Simulation summary

Al5P3AsSb in R3m, on the lattice of Ga5P3AsSb; MACE-MPA-0 (machine-learned potential) (remark: without LO-TO splitting); ω_max(Γ) 433 cm^-1
Ge3PbC4 in P-6m2; rev-vdW-DF2 (remark: without LO-TO splitting); ω_max(Γ) 852 cm^-1
eta-AuSn₄ in Ccce, -1.6% biaxial strain in the (010) plane; PBEsol (remark: without LO-TO splitting); ω_max(Γ) 144 cm^-1
CaAl₂Se₄ in I422; PET-OMAD-S (machine-learned potential) (remark: without LO-TO splitting); ω_max(Γ) 411 cm^-1
Cd₄Hg₂Se₂TeS₃ in C2; Stillinger-Weber (force field) (remark: without LO-TO splitting); ω_max(Γ) 356 cm^-1
MgY₃N in Pm-3m, -1.5% biaxial strain in the (001) plane; HSE06 (remark: without LO-TO splitting); ω_max(Γ) 340 cm^-1
HfZr₃N₄ in Pmmm; PBEsol (remark: without LO-TO splitting); ω_max(Γ) 531 cm^-1
YScC in P2/m, +2.4% uniaxial strain along [010], other dimensions held; HSE06 (remark: without LO-TO splitting); ω_max(Γ) 544 cm^-1